DFT results

AgYCaSe3 (P2_1/m, No. 11), hole transport / HSE06 + spin-orbit coupling / Seebeck coefficient α for a doping density of 1e+18/cm³ at 600 K: 602 uV/K / Seebeck coefficient α for a doping density of 1e+19/cm³ at 600 K: 404 uV/K / Seebeck coefficient α for a doping density of 1e+20/cm³ at 600 K: 210 uV/K / Seebeck coefficient α for a doping density of 1e+21/cm³ at 600 K: 49 uV/K
BaSrAg2As2 (P-3m1), electrons / r2SCAN + spin-orbit coupling (remark: The undoped crystal's own electrons and holes change the coefficient by 10 μV/K or more up to 10¹⁹ per cm³ at 600 K and up to 10¹⁹ at 900 K, and the second set's often at heavier doping and lower temperature too. Those values, of which some even have their sign reversed, hang on the gap, and on giving electrons and holes the same relaxation time. r2SCAN usually makes a gap too narrow. HSE06 gives these bands a gap of 0.52 eV) / Seebeck coefficient α for a doping density of 1e+18/cm³ at 900 K: 56 uV/K / Seebeck coefficient α for a doping density of 1e+19/cm³ at 900 K: -147 uV/K / Seebeck coefficient α for a doping density of 1e+20/cm³ at 900 K: -291 uV/K / Seebeck coefficient α for a doping density of 1e+21/cm³ at 900 K: -135 uV/K
MnSO4 (Cmcm) / r2SCAN+U / constant-volume specific heat capacity at 298 K: 0.654 kJ/(kg K)
Ga2SbS4 (P4/nnc, No. 126), hole transport / HSE06 + spin-orbit coupling / Seebeck coefficient α for a doping density of 1e+18/cm³ at 600 K: 722 uV/K / Seebeck coefficient α for a doping density of 1e+19/cm³ at 600 K: 524 uV/K / Seebeck coefficient α for a doping density of 1e+20/cm³ at 600 K: 326 uV/K / Seebeck coefficient α for a doping density of 1e+21/cm³ at 600 K: 136 uV/K